{"compound": "hexagonal Gd5Pt3", "space_group": "#193", "method": "DFT (r2SCAN)", "mean Bader basin volume V_Bader of Gd [Å3]": 20.2, "mean Bader basin volume V_Bader of Pt [Å3]": 32.6}